Simulation summary

## monoclinic C7H8N4Te [P21, No. 4]
rMGGAC results
remark: doubtful
mean electron effective mass: 4.45 electron masses